Computed values

polar orthorhombic (Pca21) HfO2 with Al on 6.25% of the cation sites and compensating vacancies on 1.56% of the O sites, (111) film at 0% biaxial strain, one quasi-random Hf30Al2O63 cell, single domain, axis 1 the long one and 3 along the polarization as counted from fluorite by r2SCAN (remark: not checked against measurements) => clamped-film piezoelectric coefficient d33,f along the film normal -3.06 pm/V
bare Ru(0001), reaction [C4H7O2]* + HfCl4 → Cl* + [C4H7O2]HfCl3* at a full inhibitor layer of butanoic acid (bound by nPrCOOH → C4H7O2* + ½ H2; 6.3 per nm²), less one molecule per cell,, 1.57 nm² cell, gas at 10 Pa by transition-state theory on r2SCAN+rVV10 (remark: not checked against measurements; from a constrained structure, not a true saddle; the product can fall back, so it assumes a further step that takes 1 s; the top may be a constrained point on the way into the layer; with estimated vibrations) => log10 of net reaction events per site per second at 150 °C, disregarding competing reactions -14.9, log10 of net reaction events per site per second at 250 °C, disregarding competing reactions -14.1, log10 of net reaction events per site per second at 350 °C, disregarding competing reactions -13.9
α-cristobalite SiO2(101) surface with 4.9 single silanols/nm², etch step (*NH)(*O)2SiF + HF(g) → (*NH)(*O)SiF2 + *OH (HF breaking the Si-O back bond; NH in place of one of the site's O neighbours), simulation cell of 1.63 nm² by RPBE//r2SCAN+rVV10 (remark: r2SCAN+rVV10 missed its lab check on barriers) => activation barrier relative to the adsorbed reactants 1.54 eV, ETS (relative to separated reactants) 1.18 eV, reverse activation energy 0.56 eV
gas-phase dissociation EtCHO⁺ → CH3CH2CO + H⁺, parent molecule: propanal by ωB97M-V//ωB97X-D3(BJ) (remark: not checked against measurements) => 0 K dissociation energy 7.38 eV
rhombohedral aluminium fluoride, substitutional Zn impurity at the Al site (Zn_{Al}), μi = μi(pure element) for every species by r2SCAN with HSE06 band edges (remark: not checked against measurements) => formation energy (EF = Eg/2) 5.91 eV, lowest-formation-energy charge state at midgap -1 e
hydroxylated anatase TiO2(001) with 4.7 terminal OH/nm², reaction O-H* + (O)2TiCl2* → (O)3TiCl* + HCl (later ligand exchange; following O-H* + TiCl4 → O-TiCl3* + HCl and then O-H* + O-TiCl3* → (O)2TiCl2* + HCl; the grafted Ti is bonded to two O of the surface), A = 1.28 nm² per surface cell by transition-state theory on RPBE//r2SCAN+rVV10 (remark: r2SCAN+rVV10 missed its lab check on barriers; may be largely strain) => base-10 logarithm of the barrier-crossing rate constant in s⁻¹ at 100 °C -5.7, base-10 logarithm of the barrier-crossing rate constant in s⁻¹ at 200 °C -2.1, base-10 logarithm of the barrier-crossing rate constant in s⁻¹ at 300 °C 0.3, base-10 logarithm of the barrier-crossing rate constant in s⁻¹ at 400 °C 1.9
the reaction Ni(CH2CHCH2)(Cp)* → Ni(CH2CHCH)(Cp)* + H* on Si-terminated NiSi2(111) by optB88-vdW//rev-vdW-DF2 (remark: this method puts whole depositions too far uphill) => ΔE of reaction with adsorbates at infinite separation -0.44 eV
diamond cubic silicon, Nb on a lattice site (Nb_{Si}), charge 0, spin 1/2, about D2d symmetry, nucleus: Nb with 4 Si at 2.51 to 2.52 Å, part of the defect and with the most spin by PBEsol on HSE06 geometries => net unpaired spin inside the atomic Voronoi polyhedron 0.667 electrons
m-hafnia, In-H pair (In_{Hf}–H_{i}), charge 0, atom: In with 7 O at 2.09 to 2.38 Å, part of the defect by HSE06 ΔSCF on r2SCAN geometries (remark: such values missed their lab check, which had only other elements) => In 3d core-level shift with respect to In_Hf in the -1 charge state 0.41 eV
dissociative attachment of a free electron to SnFBr2 (gas phase, products SnFBr⁻ and Br) by PBE0-D3(BJ)//ωB97X-D3(BJ) (remark: not checked against measurements) => 0 K thermochemical threshold energy -0.06 eV
Ge DB backed by three Ge atoms near the Ge(001)/GeO2 interface, 1.5 Å into the Ge from interface 2, total charge 0, reaction: Ge-H → bare Ge + H in a nearby bond by HISS + transition-state theory with a kT/h prefactor (remark: one path at one site in one model; not checked against measurements) => log10(kf/s⁻¹) with zero-point energy correction at 125 °C -15.5, log10(kf/s⁻¹) with zero-point energy correction at 400 °C -3.6, decadic logarithm of the ZPVE-corrected rate constant of the reverse reaction in s⁻¹ at 125 °C 4.0, decadic logarithm of the ZPVE-corrected rate constant of the reverse reaction in s⁻¹ at 400 °C 7.9
Cl occupying the oxygen site in underdense a-InGaZnO4 (ρ = 4.75 g cm⁻³), O site originally coordinated by three Zn at 1.95, 2.00 and 2.05 Å and one In at 2.06 Å by HSE06 (remark: a learned potential made the glass; not checked against measurements; one site in one model; includes a lasting rearrangement of the glass) => V_O filling energy per ½Cl2 (charge 0 vacant, +1 occupied, εF at the CBM, negative if energy is released) -1.81 eV, V_O filling energy per ½Cl2 (charge +2 vacant, +1 occupied, εF at the CBM, negative if energy is released) -2.14 eV
(La, Nb):HfO2, antipolar orthorhombic Pbca, La/(all cations) = 6.25%, Nb/(all cations) = 6.25%, fully relaxed, single Hf28La2Nb2O64 SQS by LDA (remark: not checked against measurements) => ΔE relative to the polar Pca2_1 phase -16.8 meV per formula unit
vacant O site in a stack of non-crystalline Al2O3 between Ru(0001) contacts, distance to the outermost electrode plane 5.5 Å, interface 2, in am-Al2O3, coordination 3 Al, sheet density 10.5×10¹³ cm⁻² by r2SCAN (remark: one site in one model) => number of electrons donated to the metal gate by the defect, Bader partitioning 1.30, shortest Al-Al distance across the vacancy 2.98 Å
gas-phase reaction SeMeCl → SeMe + Cl by CCSD(T)//PBE0-D3(BJ) => reaction enthalpy for bond cleavage at 298 K 249.8 kJ mol⁻¹
wurtzite-type AlN with scandium substituted on 20.8% of the cation sites, stress-free, single Al38Sc10N48 special quasirandom structure, collective polarization reversal through the hexagonal-BN-like intermediate by PBEsol (remark: not checked against measurements) => barrier height for polarization switching 105.4 meV per formula unit, energy of the polarization-reversed state with respect to the starting state, for a fixed dopant arrangement 1.8 meV per formula unit
reaction C2H6* → 2 CH3* on Mo/N-terminated β-Mo2N(001) by harmonic transition-state theory on r2SCAN+rVV10//rev-vdW-DF2 (remark: the same calculation in rev-vdW-DF2 missed its lab check on barriers) => log10 of the forward rate constant in s⁻¹ at 200 °C -12.3, log10 of the forward rate constant in s⁻¹ at 300 °C -8.1, log10 of the forward rate constant in s⁻¹ at 400 °C -5.1, common logarithm of the rate constant of the back reaction in s⁻¹ per site, at 300 °C and unit coverages -9.1, common logarithm of the reaction probability per molecule striking the surface from the gas at 300 °C -19.2
fcc Cu(111) / Os2Al3-type Os2Al3(110) junction, lower crystal first, 12:2 ratio of surface cells, max. strain 2.3%, 12° between close-packed directions of adjacent crystals by RPBE (remark: the same calculation in r2SCAN missed its lab check; an idealized interface) => Cu/Os2Al3 work of adhesion, Cu lower and Os2Al3 upper 2.47 J/m^2
isolated neutral Mn–Os diatomic system, lowest-energy electronic solution found, classical scattering integral over the repulsive part of the pair potential, Os impact on Mn at rest, energy as E_lab by scalar-relativistic r2SCAN (remark: not checked against measurements) => nuclear stopping cross section at 446 eV 607 eV Å², nuclear stopping cross section at 1339 eV 1220 eV Å², nuclear stopping cross section at 4463 eV 2400 eV Å², nuclear stopping cross section at 13388 eV 3990 eV Å²
gaseous GeMe2Br, name: bromodimethylgermanium by binary-encounter-Bethe (BEB) theory on Hartree-Fock orbitals with an ωB97M-V threshold (remark: not checked against measurements) => total electron ionization cross section at 50 eV 13.1 Å², total electron ionization cross section at 70 eV 13.4 Å², total electron ionization cross section at 100 eV 12.6 Å², total electron ionization cross section at 200 eV 9.56 Å², total electron ionization cross section at 500 eV 5.40 Å², total electron ionization cross section at 1000 eV 3.22 Å²
wurtzite GaN with Lu on 8.33% of the cation sites, (0001) film at -2% biaxial strain, one quasi-random Ga44Lu4N48 cell by r2SCAN+rVV10 (remark: not checked against measurements) => static dielectric constant in the c-plane, strain-clamped 9.38, ε33^S (static) 10.70
reaction Ir(CH2CHCHCH2)(Cp)* + O* → Ir(CH2CHCCH2)(Cp)* + OH* on Ir(111) by harmonic transition-state theory on rev-vdW-DF2 (remark: this method missed its lab check on barriers; a lower path, on which other bonds change too, may exist; no saddle was found on the path) => log10 of the forward rate constant in s⁻¹ at 200 °C, per site at unit coverages 8.9, log10 of the forward rate constant in s⁻¹ at 300 °C, per site at unit coverages 9.8, log10 of the forward rate constant in s⁻¹ at 400 °C, per site at unit coverages 10.5, common logarithm of the rate constant of the back reaction in s⁻¹ per site, at 300 °C and unit coverages -15.8
NiAl (Pm-3m), Pt migration by the vacancy mechanism, on Ni's site, paired with a vacancy of Ni, rich limits set by the pure elements or spontaneous vacancies, ignoring other compounds by optB86b-vdW on r2SCAN geometries (remark: the same calculation in r2SCAN missed its lab check; diffusion in real samples may be far faster) => activation energy for diffusion including vacancy formation in the nickel-rich limit 3.71 eV, activation energy for diffusion including vacancy formation in the aluminum-rich limit 2.65 eV
dipolar dissociation (DD) channel e⁻ + AsO2Cl → Cl⁻ + [AsO2]⁺ + e⁻ (gas phase) by ωB97M-V//ωB97X-D3(BJ) (remark: not checked against measurements) => 0 K thermochemical threshold energy 9.48 eV
cubic rocksalt (B1) AlN with 4.17% ytterbium substitution on the cation sublattice, fully relaxed, single Al46Yb2N48 SQS by HSE06 on r2SCAN+rVV10 geometries (remark: the same calculation in r2SCAN+rVV10 missed its lab check) => ΔE vs. wurtzite (B4) 311.0 meV per formula unit
anatase TiO2 with 1 Ba for Ti and 2 interstitial H in 16 formula units, lowest arrangement found, stress-free, space group C2, the ideal anatase cell's axes a ≤ b by r2SCAN+rVV10 (remark: not checked against measurements; includes local shifts around the defects) => average a-axis polar displacement of titanium atoms 0.024 Å, mean polar displacement Δ_Ti along b 0.024 Å, mean polar off-centring of titanium along the c axis 0.000 Å, ionic polarization P_ion (nominal charges) 2.5 μC/cm²
zinc blende Al0.67Sc0.33N doped with 4.17% La on the cation sites, fully relaxed, single Al30Sc16La2N48 SQS by r2SCAN+rVV10 => average effective coordination number of N 3.7, average first-shell bond length of N 1.961 Å
freestanding (100)-oriented film of rocksalt MgO (Fm-3m, 5 cation layers thick), clean surface by r2SCAN+rVV10 (remark: not checked against measurements) => average bond distance in metal layer 1 counting inward from the surface (mean of top and bottom) 2.091 Å, average bond distance in metal layer 2 counting inward from the surface (mean of top and bottom) 2.098 Å, average bond distance in metal layer 3 counting inward from the surface (mean of top and bottom) 2.093 Å
surface reaction C2H2(ads) → 2 CH(ads) on Rh(111) with CHC preadsorbed at a coverage of 3.0 nm⁻², in-plane cell area 1.01 nm² by harmonic transition-state theory on optB88-vdW//rev-vdW-DF2 (remark: the same calculation in rev-vdW-DF2 missed its lab check on clean surfaces' barriers) => log10 of the forward rate constant in s⁻¹ at 200 °C 3.4, log10 of the forward rate constant in s⁻¹ at 300 °C 5.1, log10 of the forward rate constant in s⁻¹ at 400 °C 6.2, common logarithm of the rate constant of the back reaction in s⁻¹ per site, at 300 °C and unit coverages 0.8
dissociation of adsorbed CH3CH2CHC into adsorbed CH3CHCHC and H on the Co/Si-terminated CoSi(100) surface by RPBE//rev-vdW-DF2 => energy barrier for the surface reaction from the adsorbed initial state 0.75 eV
gas-phase dissociative attachment (e + AlCl2(NH3) → NH3 + AlCl2⁻) by r2SCAN-D4//ωB97X-D3(BJ) (remark: not checked against measurements) => 0 K thermochemical threshold energy -0.89 eV
amorphous mixed oxide of indium, gallium and zinc in the atomic proportions 2:1:1, In atom (neighbours O at 2.04, 2.10, 2.11 and 2.18 Å; nearest metal Zn at 2.94 Å; 2.47 Å from the defect) at an O vacancy (charge +1; the missing O was bonded to 3 In and 1 Zn; nearest metals In at 2.1 Å, Zn at 2.2 Å, In at 2.3 Å, In at 2.5 Å and Ga at 3.3 Å) by HSE06 on r2SCAN geometries (remark: not checked against measurements; a learned potential made the glass; it may ionize in a larger cell; this method's Ga and In couplings were 30 to 70% too small in two measured radicals; the isotropic part lacks core polarization; this form is never the stable one in HSE06) => Fermi contact term for ¹¹⁵In 313 MHz, weakest principal hyperfine coupling to the indium-115 nucleus 309 MHz, ¹¹⁵In A-tensor principal value (middle by absolute value) 310 MHz, largest-magnitude principal value of the ¹¹⁵In hyperfine tensor 320 MHz